Simulation summary

With r2SCAN meta-GGA, we obtain for Pb2CdSnSe2S2 in P2/m (2/2 SL) a volume of 25.8 Å^3/atom.